Computed values

With LDA, we obtain for a neutral Se vacancy (next to 2 Bi and 4 Sb) in a sheet of Bi3Sb3Se4Te5 (30-atom cell) a height between the outermost atoms of 7.161 Å, a mean outward shift of the defect site's first shell of neighbours of -0.122 Å and a largest shift of a host atom of 0.202 Å.
With PBE+D3(BJ), we obtain for a two-dimensional crystal of portlandite CaH2O2 (3L) a height between the outermost atoms of 13.78 Å and a mean spacing of the layers of 4.770 Å.